First-principles data

## PdZrF6 in Fm-3m
HSE06 results
computed smallest direct gap: 4.53 eV

## rubidium plutonium oxide (RbPuO$_{4}$) in P2$_{1}$/c
HSE06 results
computed smallest direct gap: 3.22 eV

## C$_{14}$H$_{20}$N$_{2}$O$_{2}$ in P2$_{1}$/c
HSE06 results
computed smallest direct gap: 4.05 eV
computed band gap with SOC: 4.05 eV

## Ag$_{3}$Sn$_{2}$Si$_{3}$P$_{6}$ in I$\bar{4}$3m
HSE06 results
computed smallest direct gap: 0.55 eV
computed band gap with SOC: 0.50 eV
computed lowest direct bandgap including spin-orbit interaction: 0.54 eV